According to LAK on r²SCAN geometries, an In atom (bonded to 6 O at 2.04 to 2.43 Å) in amorphous In-Ga-Zn-O (In:Ga:Zn = 10:1:1) (quenched sample no. 6, free of defects) (remark: such values missed their lab check, which had only other elements; a learned potential made the glass) has a ¹¹⁵In quadrupole coupling C_Q (eQV_zz/h) of -268 MHz.
According to HSE06 on r²SCAN geometries, an In atom (bonded to 6 O; 3.96 Å from the defect) at an O vacancy holding one H (charge -1; as H on metal; the missing O was bonded to 1 In and 2 Zn; nearest metals Zn at 1.6 Å, Zn at 1.8 Å, In at 1.8 Å, In at 2.8 Å and Zn at 2.8 Å) in amorphous In-Ga-Zn-O (In:Ga:Zn = 1:1:4) (remark: such values missed their lab check, which had only other elements; a learned potential made the glass; metals trap two of the electrons, and in HSE06 such forms are almost never as stable as charge +1) has a ¹¹⁵In quadrupole coupling C_Q (eQV_zz/h) of 178 MHz.
At the HSE06 on r²SCAN geometries level, an In atom (bonded to 5 O; to 6 O without the defect; 3.58 Å from the defect) at an O vacancy (charge 0; the missing O was bonded to 2 In and 1 Ga; nearest metals In at 1.7 Å, In at 1.9 Å, Ga at 2.0 Å, In at 3.6 Å and In at 3.8 Å) in amorphous In-Ga oxide (In:Ga = 2:1) (remark: such values missed their lab check, which had only other elements; a learned potential made the glass) shows a ¹¹⁵In quadrupole coupling C_Q (eQV_zz/h) of 380 MHz.
At the LAK on r²SCAN geometries level, an In atom (bonded to 4 O and 1 H; to 5 O without the defect; 2.03 Å from the defect) at an O vacancy with one H 4.3 Å away (charge -1; as H on metal; the missing O was bonded to 1 In and 2 Ga; the metals nearest to the vacant site are Ga at 1.6 Å, Ga at 1.7 Å, In at 1.8 Å, Ga at 2.7 Å and Ga at 4.2 Å) in amorphous indium gallium oxide with an atomic In:Ga ratio of 1:1 (remark: such values missed their lab check, which had only other elements; a learned potential made the glass; metals trap two of the electrons, and in HSE06 such forms are almost never as stable as charge +1; the sign means little, as η is near 1) shows a ¹¹⁵In quadrupole coupling C_Q (eQV_zz/h) of 105 MHz.
According to LAK on r²SCAN geometries, an In atom (bonded to 6 O at 2.08 to 2.41 Å) in amorphous indium zinc oxide with an atomic In:Zn ratio of 2:1 (quenched sample no. 4, free of defects) (remark: such values missed their lab check, which had only other elements; a learned potential made the glass) has a ¹¹⁵In quadrupole coupling C_Q (eQV_zz/h) of 232 MHz.
According to LAK on r²SCAN geometries, an In atom (bonded to 5 O; 3.21 Å from the defect) at an O vacancy holding two H (charge 0; as two H on metals; the missing O was bonded to 1 In and 2 Ga; nearest metals Ga at 2.0 Å, In at 2.1 Å, Ga at 2.5 Å, In at 3.0 Å and Ga at 3.4 Å) in amorphous In-Ga-Zn oxide (In:Ga:Zn = 2:3:1) (remark: such values missed their lab check, which had only other elements; a learned potential made the glass) has a ¹¹⁵In quadrupole coupling C_Q (eQV_zz/h) of 143 MHz.
According to LAK on r²SCAN geometries, an In atom (bonded to 5 O; to 6 O without the defect; 3.42 Å from the defect) at an O vacancy (charge 0; the missing O was bonded to 1 In and 2 Ga; nearest metals In at 1.4 Å, Ga at 1.5 Å, Ga at 2.5 Å, In at 3.4 Å and Ga at 3.6 Å) in amorphous indium gallium oxide with an atomic In:Ga ratio of 1:5 (remark: such values missed their lab check, which had only other elements; a learned potential made the glass) has a ¹¹⁵In quadrupole coupling C_Q (eQV_zz/h) of 183 MHz.
At the HSE06 on r²SCAN geometries level, an In atom (bonded to 6 O; 3.51 Å from the defect) at an O vacancy holding one H (charge +1; as H on metal; the missing O was bonded to 1 In, 1 Ga and 2 Zn; nearest metals Ga at 1.9 Å, Zn at 2.3 Å, In at 2.5 Å, Zn at 2.6 Å and Ga at 3.2 Å) in amorphous In-Ga-Zn-O (In:Ga:Zn = 3:2:1) (remark: such values missed their lab check, which had only other elements; a learned potential made the glass; includes a lasting rearrangement of the glass) shows a ¹¹⁵In quadrupole coupling C_Q (eQV_zz/h) of 111 MHz.
According to r²SCAN with semicore states, an In atom (bonded to 5 O at 2.09 to 2.21 Å) in amorphous indium gallium oxide with an atomic In:Ga ratio of 1:2 (quenched sample no. 5, free of defects) (remark: such values missed their lab check, which had only other elements; a learned potential made the glass) has a ¹¹⁵In quadrupole coupling C_Q (eQV_zz/h) of 357 MHz.
According to LAK on r²SCAN geometries, an In atom (bonded to 6 O; 2.86 Å from the defect) at interstitial H (charge -1; as a hydroxyl; nearest metals In at 2.5 Å, In at 2.6 Å, In at 2.7 Å, In at 2.9 Å and In at 3.0 Å) in glassy In2O3 (remark: such values missed their lab check, which had only other elements; a learned potential made the glass; it may ionize in a larger cell; metals trap two of the electrons, and in HSE06 such forms are almost never as stable as charge +1) has a ¹¹⁵In quadrupole coupling C_Q (eQV_zz/h) of -345 MHz.
At the LAK on r²SCAN geometries level, an In atom (bonded to 5 O at 2.11 to 2.20 Å) in amorphous indium zinc oxide with an atomic In:Zn ratio of 1:3 (quenched sample no. 6, free of defects) (remark: such values missed their lab check, which had only other elements; a learned potential made the glass) shows a ¹¹⁵In quadrupole coupling C_Q (eQV_zz/h) of 167 MHz.
According to r2SCAN, an In atom (with a share of the trapped electrons; neighbours O at 2.06, 2.13 and 2.15 Å; nearest metal In at 2.73 Å; 2.67 Å from the defect) at interstitial H (charge -1; as a hydroxyl; nearest metals Zn at 2.6 Å, In at 2.7 Å, Ga at 2.8 Å, Zn at 2.8 Å and In at 2.8 Å) in amorphous In-Ga-Zn-O (In:Ga:Zn = 5:1:6) (remark: such values missed their lab check, which had only other elements; a learned potential made the glass; it may ionize in a larger cell; metals trap two of the electrons, and in HSE06 such forms are almost never as stable as charge +1; the sign means little, as η is near 1) has a ¹¹⁵In quadrupole coupling C_Q (eQV_zz/h) of 229 MHz and an electric-field-gradient (EFG) asymmetry η of 0.96.
According to LAK on r²SCAN geometries, an In atom (bonded to 5 O; 3.95 Å from the defect) at an O vacancy (charge +2; the missing O was bonded to 2 In, 1 Ga and 1 Zn; nearest metals Zn at 2.3 Å, Ga at 2.3 Å, In at 2.4 Å, In at 2.4 Å and Zn at 3.7 Å) in amorphous InGaZnO4 cooled from the melt at 3 K/ps (remark: such values missed their lab check, which had only other elements; a learned potential made the glass; the sign means little, as η is near 1) has a ¹¹⁵In quadrupole coupling C_Q (eQV_zz/h) of 205 MHz.
According to HSE06 on r²SCAN geometries, an In atom (bonded to 6 O; 3.57 Å from the defect) at an O vacancy holding one H (charge -1; as H on metal; the missing O was bonded to 2 Ga; nearest metals Ga at 1.9 Å, Ga at 2.3 Å, Zn at 2.6 Å, Ga at 2.9 Å and Zn at 3.0 Å) in amorphous In-Ga-Zn-O (In:Ga:Zn = 1:4:1) (remark: such values missed their lab check, which had only other elements; a learned potential made the glass; metals trap two of the electrons, and in HSE06 such forms are almost never as stable as charge +1; the sign means little, as η is near 1) has a ¹¹⁵In quadrupole coupling C_Q (eQV_zz/h) of 108 MHz.
According to r2SCAN, an In atom (bonded to 5 O; to 6 O without the defect; 2.61 Å from the defect) at an O vacancy (charge +2; the missing O was bonded to 2 In and 2 Ga; nearest metals Ga at 2.3 Å, In at 2.3 Å, Ga at 2.4 Å, In at 2.6 Å and Ga at 3.4 Å) in amorphous indium gallium oxide with an atomic In:Ga ratio of 3:1 (remark: such values missed their lab check, which had only other elements; a learned potential made the glass; includes a lasting rearrangement of the glass) has a ¹¹⁵In quadrupole coupling C_Q (eQV_zz/h) of -235 MHz and an electric-field-gradient (EFG) asymmetry η of 0.63.
At the r2SCAN level, an In atom (bonded to 5 O; 3.80 Å from the defect) at an O vacancy holding one H (charge -1; as H on metal; the missing O was bonded to 2 In and 2 Zn; nearest metals Zn at 1.8 Å, Zn at 1.9 Å, In at 2.1 Å, In at 2.6 Å and Zn at 3.7 Å) in amorphous In-Ga-Zn-O (In:Ga:Zn = 3:1:1) (remark: such values missed their lab check, which had only other elements; a learned potential made the glass; it may ionize in a larger cell; metals trap two of the electrons, and in HSE06 such forms are almost never as stable as charge +1) shows a ¹¹⁵In quadrupole coupling C_Q (eQV_zz/h) of 117 MHz and an electric-field-gradient (EFG) asymmetry η of 0.62.